KPO2NH (R-3), (10-11) surface, ending in O (out of O2N) over H, PNH, ON (out of O2N) and O | r2SCAN | change in distance of the outermost O atoms from the slab midplane on relaxation: -0.14 Å
C9H7AgBF4N7 (#11), (101) surface plane, top layer 2 F, then F, B, 4 H and 4 C | r2SCAN+rVV10 | change in distance of the outermost F atoms from the slab midplane on relaxation: -0.34 Å